Relaxed structures from a DFT study of Ruddlesden-Popper Sr4Ti3O10 with 4 Pb for Sr in 2 formula units; lowest arrangement found, stress-free

They can include metastable forms, forms that only their symmetry keeps from distorting, and reference structures, such as a clean host or a free molecule. Many lattices were held, and may come from another functional. Learned potentials proposed many of the starting structures, and made any amorphous part.

A crystal, started in the Ruddlesden–Popper n = 3 structure (Pb2Sr2Ti3O10), loosely relaxed in PBEsol with the lattice free:
{"group": "Cc", "cell": {"a": 28.547, "b": 5.5, "c": 5.542, "beta": 92.8}, "sites": [["O", "4a", 0.0444, 0.2, 0.4298], ["O", "4a", 0.11, 0.4728, 0.7387], ["O", "4a", 0.1168, 0.032, 0.1803], ["O", "4a", 0.1808, 0.2699, 0.481], ["O", "4a", 0.2464, 0.015, 0.7633], ["O", "4a", 0.2517, 0.485, 0.2349], ["O", "4a", 0.3173, 0.23, 0.518], ["O", "4a", 0.3813, 0.4676, 0.8205], ["O", "4a", 0.3882, 0.0275, 0.2614], ["O", "4a", 0.4538, 0.3003, 0.5705], ["Pb", "4a", 0.0446, 0.2376, 0.0079], ["Pb", "4a", 0.4535, 0.2622, 0.9926], ["Sr", "4a", 0.1821, 0.2527, 0.9901], ["Sr", "4a", 0.3161, 0.2472, 0.013], ["Ti", "4a", 0.1121, 0.2481, 0.4891], ["Ti", "4a", 0.2491, 0.2502, 0.5035], ["Ti", "4a", 0.386, 0.252, 0.5117]]}

A crystal, started in the Ruddlesden–Popper n = 3 structure (20 O, 4 Pb, 4 Sr and 6 Ti atoms), loosely relaxed in PBEsol with the lattice free:
34
Lattice="3.9809 3.8841 0.1462 3.9813 -3.8845 0.1466 -2.5169 -1.9413 -14.1492" pbc="T T T"
O -0.464 -1.952 -14.06
O 1.53 -3.894 -13.98
Ti 1.407 -1.953 -13.989
O 1.53 -0.01 -13.98
O 3.517 -1.952 -13.913
Ti 5.388 -1.953 -13.843
O 1.405 -1.952 -12.051
Sr 3.432 -3.894 -11.988
Sr 3.432 -0.01 -11.989
O 5.386 -1.952 -11.905
O -0.7 -1.952 -10.261
O 1.241 -3.894 -10.124
Ti 1.473 -1.952 -10.109
O 3.281 -1.952 -10.115
O 1.241 -0.01 -10.125
Ti 5.455 -1.952 -9.963
O 1.097 -1.952 -8.17
Pb -0.294 -0.01 -8.225
Pb 3.687 -0.01 -8.079
O 5.078 -1.952 -8.023
O 0.417 -0.011 -5.797
Pb 1.806 -1.953 -5.742
O 4.398 -0.011 -5.65
Pb 1.806 1.932 -5.743
Ti 0.034 -0.011 -3.858
O 4.252 -1.953 -3.701
O 2.214 -0.011 -3.703
Ti 4.015 -0.011 -3.711
O 4.252 1.931 -3.701
O 6.195 -0.011 -3.556
O 0.144 -0.01 -1.915
Sr 1.986 -1.953 -1.834
O 4.125 -0.011 -1.769
Sr 1.986 1.931 -1.834

A crystal, started in the Ruddlesden–Popper n = 3 structure (20 O, 4 Pb, 4 Sr and 6 Ti atoms), relaxed in r2SCAN+rVV10 with the lattice free:
34
Lattice="3.985 3.8915 0.1565 3.9852 -3.8916 0.1568 -2.5557 -1.9453 -14.1622" pbc="T T T"
O -0.544 -1.918 -14.081
Ti 1.332 -1.93 -14.006
O 1.458 0.016 -13.992
Ti 5.318 -1.932 -13.85
O 1.323 -1.936 -12.066
Sr 3.346 -3.876 -11.996
Sr 3.35 0.015 -11.998
O 5.306 -1.925 -11.91
O -0.794 -1.944 -10.277
O 1.165 -3.876 -10.124
Ti 1.386 -1.929 -10.121
O 3.191 -1.917 -10.119
O 1.14 0.015 -10.135
Ti 5.371 -1.932 -9.964
O 1.003 -1.926 -8.182
Pb 3.611 -3.876 -8.072
Pb 3.614 0.015 -8.076
O 4.989 -1.935 -8.026
Pb 1.762 -1.931 -5.767
O 0.387 0.017 -5.815
O 4.373 0.012 -5.658
Pb 5.748 -1.932 -5.611
Ti 0 0.015 -3.877
O 4.225 -1.931 -3.712
O 2.186 0.01 -3.719
Ti 3.985 0.014 -3.721
O 4.218 1.96 -3.719
O 6.17 0.018 -3.561
O 0.101 0.01 -1.931
Sr 1.965 -1.931 -1.845
O 4.084 0.02 -1.775
Sr 1.965 1.96 -1.846
O 3.988 -1.931 0.158
O 5.996 0.002 0.237

A crystal, started in the Ruddlesden–Popper n = 3 structure (20 O, 4 Pb, 4 Sr and 6 Ti atoms), relaxed in LDA with the lattice free:
34
Lattice="3.9089 3.8484 0.1447 3.9095 -3.8491 0.1457 -2.4703 -1.9225 -14.0626" pbc="T T T"
O -0.519 -1.76 -13.983
Ti 1.377 -1.904 -13.918
O 1.589 0.017 -13.864
O 3.391 -2.055 -13.842
Ti 5.286 -1.914 -13.772
O 1.338 -1.948 -11.989
Sr 3.313 -3.832 -11.927
Sr 3.346 0.016 -11.945
O 5.243 -1.867 -11.844
O -0.714 -2.081 -10.203
Ti 1.39 -1.894 -10.056
O 3.195 -1.732 -10.054
O 1.025 0.017 -10.115
O 1.36 -3.832 -10.02
Ti 5.3 -1.921 -9.914
O 1.036 -1.867 -8.132
Pb 3.565 0.013 -8.069
Pb 3.537 -3.831 -8.019
O 4.945 -1.948 -7.989
O 0.364 0.047 -5.773
Pb 1.742 -1.906 -5.705
Pb 1.765 1.936 -5.747
O 4.274 -0.019 -5.631
Ti 0.005 0.024 -3.851
O 4.255 -1.911 -3.657
O 2.113 -0.134 -3.705
Ti 3.915 0.004 -3.711
O 3.975 1.938 -3.735
O 6.022 0.16 -3.554
O 0.084 -0.023 -1.917
Sr 1.937 -1.91 -1.829
O 3.988 0.052 -1.773
Sr 1.952 1.938 -1.843
O 3.763 -1.91 0.103

A crystal, started in the Ruddlesden–Popper n = 3 structure (20 O, 4 Pb, 4 Sr and 6 Ti atoms), relaxed in PBEsol with the lattice free:
34
Lattice="3.9753 3.88 0.1461 3.9757 -3.8805 0.1467 -2.5127 -1.9389 -14.1781" pbc="T T T"
Ti -2.421 -1.914 -14.167
O -0.554 -1.794 -14.099
Ti 1.555 -1.932 -14.02
O 1.564 0.016 -13.982
O 1.362 -1.964 -12.096
Sr 3.486 -3.863 -12.017
O 5.328 -1.885 -11.95
Sr 3.484 0.016 -12.025
O -0.709 -1.994 -10.308
O 3.266 -1.853 -10.152
O 1.17 0.017 -10.191
O 1.3 -3.864 -10.126
Ti 1.464 -1.919 -10.141
Ti 5.441 -1.928 -10.001
O 1.086 -1.9 -8.21
Pb 3.667 -3.861 -8.096
O 5.066 -1.947 -8.066
Pb 3.68 0.011 -8.118
O 0.395 0.056 -5.817
Pb 1.812 1.953 -5.782
Pb 1.783 -1.923 -5.734
O 4.376 -0.028 -5.672
Ti 0.025 0.029 -3.877
O 4.08 1.954 -3.775
O 4.373 -1.927 -3.673
O 2.196 -0.141 -3.74
Ti 4.002 0 -3.732
O 6.171 0.167 -3.585
O 0.095 -0.032 -1.936
Sr 2.07 1.954 -1.852
Sr 2.029 -1.925 -1.832
O 4.062 0.06 -1.79
O 3.814 -1.926 0.093
O 5.935 -0.116 0.217
